Compound & Space group & System & Theory & Remark & Formation enthalpy [eV] \\
\hline
InAl$_{5}$Sb$_{6}$ & C222 & neutral H interstitial defect, 24-atom simulation cell, with respect to the elemental phases & GGA-PBE & doubtful: it includes the strain energy of another functional's geometry & 1.36 \\
sulphohalite (Na$_{6}$S$_{2}$O$_{8}$FCl) & - & neutral Cl-on-S antisite, 36-atom simulation cell, with respect to the elemental phases & GGA-PBEsol & - & 9.48 \\
LiH2N & C2 & neutral H vacancy (site 2 of 2), 32-atom cell, from the pure elements & PET-OMat-S (machine-learned potential) & - & 2.51 \\
Ta2NbC3 & I4/mmm & neutral C vacancy (next to 1 Nb and 5 Ta), 30-atom cell, from the pure elements & SevenNet-0 (machine-learned potential) & - & 0.62 \\
ordered Sn$_{0.125}$Ge$_{0.625}$Si$_{0.25}$ & P3m1 & neutral Si-on-Ge antisite (site 5 of 5), 32-atom simulation cell, with respect to the elemental phases & LAK & doubtful: it includes the strain energy of another functional's geometry & 0.10 \\
β-Ge3N4 & P63/m & neutral N vacancy (site 1 of 2), 28-atom cell, N-rich & MACE-MPA-0 (machine-learned potential) & - & 1.93 \\
ordered GaSe$_{0.75}$S$_{0.25}$ & P3m1 & neutral vacancy on the Ga sublattice (site 4 of 4), 32-atom simulation cell, with respect to the elemental phases & PBE+D3(BJ) & - & 2.51 \\
TaMoS$_{4}$ & P$\bar{6}$m2 & neutral S-on-Mo antisite, 24-atom simulation cell, with respect to the elemental phases & PBE+D3(BJ) & - & 5.39 \\
Mg3GaAlO6 & R3m & neutral Ga vacancy, 44-atom cell, from the pure elements & r²SCAN+D3(BJ) & doubtful: it includes the strain energy of another functional's geometry & 9.52 \\
HfNiSi & I$\bar{4}$m2 & neutral vacancy on the Ni sublattice, biaxially strained by -0.75% in the (001) plane (ordered-cell indices), supercell of 24 atoms, chemical potentials of the pure elements & MACE-MPA-0 (machine-learned potential) & - & 1.28 \\
ordered Cd$_{0.4}$Zn$_{0.6}$Se$_{0.2}$Te$_{0.8}$ & Cm & neutral vacancy on the Te sublattice (site 4 of 4), 30-atom simulation cell, with respect to the elemental phases & GGA-PBEsol & doubtful & 3.03 \\
Sn3GeO8 & Cmmm & neutral Sn vacancy (site 1 of 2), 24-atom cell, from the pure elements & MACE-MPA-0 (machine-learned potential) & - & 10.95 \\
In5AlN6 & P3m1 & neutral In vacancy (site 2 of 5), 36-atom cell, from the pure elements & r²SCAN & - & 6.47 \\
GeSb$_{2}$Te$_{4}$ & R$\bar{3}$m & neutral vacancy on the Te sublattice (next to 3 Sb and 3 Te), 28-atom simulation cell, with respect to the elemental phases & r²SCAN & - & 0.43 \\
GaAl$_{5}$P$_{6}$ & P1 & neutral vacancy on the P sublattice (site 3 of 6), 48-atom simulation cell, with respect to the elemental phases & GGA-PBEsol & doubtful & 4.04 \\
CdSnTe$_{3}$ & R3m & neutral native Te interstitial, 35-atom simulation cell, with respect to the elemental phases & GGA-PBE & doubtful & 0.67 \\
Ru$_{2}$Al$_{3}$ & I4/mmm & neutral vacancy on the Al sublattice (next to 6 Al and 8 Ru), 45-atom host supercell, Ru-rich regime & GGA-PBEsol & - & 3.38 \\
CuInSe$_{2}$ & P3m1 & neutral H interstitial defect, 36-atom simulation cell, with respect to the elemental phases & GGA-PBE & - & 0.57 \\
HfZrCN & P4/mmm & neutral vacancy on the N sublattice, 32-atom simulation cell, with respect to the elemental phases & r²SCAN & doubtful & 3.99 \\
ScInAlN$_{3}$ & P3m1 & neutral vacancy on the Al sublattice, 24-atom simulation cell, with respect to the elemental phases & LDA & doubtful: it includes the strain energy of another functional's geometry & 7.92 \\
ordered In$_{0.5}$Ga$_{0.5}$S$_{0.75}$Se$_{0.25}$ & P3m1 & neutral Se-on-Ga antisite (site 2 of 2), 32-atom simulation cell, with respect to the elemental phases & vdW-DF-cx & doubtful: it includes the strain energy of another functional's geometry & 2.57 \\
cubic Si$_{3}$N$_{4}$ & - & neutral vacancy on the N sublattice, 28-atom host supercell, N-rich regime & GGA-PBE & - & 4.87 \\
MgGeN2 & R3m & neutral Ge interstitial, 28-atom cell, from the pure elements & GGA-PBE & doubtful: it includes the strain energy of another functional's geometry & 4.38 \\
Cd$_{3}$SeTe$_{2}$ & Pm & neutral Te-on-Se antisite (site 2 of 2), 24-atom simulation cell, with respect to the elemental phases & RPBE & doubtful: it includes the strain energy of another functional's geometry & 0.59 \\
ordered In$_{0.8}$Ga$_{0.2}$As$_{0.4}$Sb$_{0.6}$ & Cm & neutral In-on-As antisite (site 2 of 2), 30-atom simulation cell, with respect to the elemental phases & r²SCAN & - & 1.90 \\
TaTeF2 & P4/mmm & neutral Ta vacancy, 32-atom cell, from the pure elements & rev-vdW-DF2 & doubtful: it includes the strain energy of another functional's geometry & -1.32 \\
ordered Ga$_{0.125}$Al$_{0.875}$N & Pm & neutral vacancy on the N sublattice (site 1 of 8), 32-atom simulation cell, with respect to the elemental phases & r²SCAN & doubtful: it includes the strain energy of another functional's geometry & 6.86 \\
TiTaC$_{2}$ & Pmm2 & neutral vacancy on the Ti sublattice, 32-atom simulation cell, with respect to the elemental phases & SevenNet-l3i5 (machine-learned potential) & - & 5.39 \\
TaW$_{2}$MoSe$_{8}$ & Pmm2 & neutral vacancy on the W sublattice (site 2 of 2), 24-atom simulation cell, with respect to the elemental phases & PET-OMat-S (machine-learned potential) & doubtful: it includes the strain energy of another functional's geometry & 4.34 \\
Pd$_{4}$Al$_{3}$Si & R3 & neutral Al-on-Si antisite, 32-atom simulation cell, with respect to the elemental phases & GGA-PBE & - & -1.05 \\
Cu$_{6}$SeS$_{5}$ & P3m1 & neutral vacancy on the Cu sublattice (site 1 of 6), 36-atom simulation cell, with respect to the elemental phases & GGA-PBE & - & 0.42 \\
TiAl$_{3}$ & C2/m & neutral Ti-on-Al antisite (next to 7 Al and 5 Ti), 24-atom host supercell, Ti-rich regime & GGA-PBE & doubtful: it includes the strain energy of another functional's geometry & -0.25 \\